[r2SCAN] amorphous germanium-tellurium-selenium (22 at.% Ge, 66 at.% Te and 12 at.% Se) (remark: a learned potential made the glass): ε(0) = 24.5
[r2SCAN] amorphous Si30Al12.2O16.8N41 (remark: a learned potential made the glass): ε(0) = 8.23
[r2SCAN] amorphous germanium-silicon-tellurium-selenium (46 at.% Ge, 17 at.% Si, 10 at.% Te and 27 at.% Se) (remark: a learned potential made the glass): ε(0) = 17.2
[r2SCAN] amorphous Hf21.4Al10.2Si3.5O65 (remark: a learned potential made the glass): ε(0) = 15.1
[r2SCAN] amorphous Hf82La10Y8 oxynitride with 32% N (remark: a learned potential made the glass): ε(0) = 21.7
[r2SCAN] amorphous Zn21.5Ge10.1Si5.3Sn3.6O59.5 (remark: a learned potential made the glass): ε(0) = 11.4
[r2SCAN] amorphous Ti25.4Si5.1Al3.4O66.1 (remark: a learned potential made the glass): ε(0) = 20.5
[r2SCAN] amorphous In63Al29Zn8 oxide (remark: a learned potential made the glass): ε(0) = 14.0
[r2SCAN] amorphous Ta18.1Zn13.5La3.9O64.5 (remark: a learned potential made the glass): ε(0) = 18.2
[r2SCAN] amorphous indium-germanium-tellurium-selenium (7 at.% In, 45 at.% Ge, 18 at.% Te and 30 at.% Se) (remark: a learned potential made the glass): ε(0) = 25.0
[r2SCAN] amorphous Al23.5Zr8.2Ti5.6O62.8 (remark: a learned potential made the glass): ε(0) = 14.3
[r2SCAN] amorphous Hf53Y47 oxynitride with 22% N (remark: a learned potential made the glass): ε(0) = 21.1
[r2SCAN] amorphous Zn68Ga24Ge8 oxide (remark: a learned potential made the glass): ε(0) = 11.5
[r2SCAN] amorphous germanium-tellurium-selenium (19 at.% Ge, 54 at.% Te and 27 at.% Se) (remark: a learned potential made the glass): ε(0) = 18.9
[r2SCAN] amorphous Si13.2Hf12.5La9.1O65.2 (remark: a learned potential made the glass): ε(0) = 13.1
[r2SCAN] amorphous In17Zn17Ga4.3Sn4.3O57.4 (remark: a learned potential made the glass): ε(0) = 14.9